Crystal, Symmetry, Case, Theory, Work function Φ [eV]
Zr4Cu3, I4/mmm, (001) surface, r2SCAN, 3.99
TaNbB, Cmcm, (111) surface, r2SCAN+rVV10, 4.54
ZnBa4O, Cmcm, (100) facet, r2SCAN, 2.28
Zr4HfO, C2/c, (10-1) facet, r2SCAN, 3.37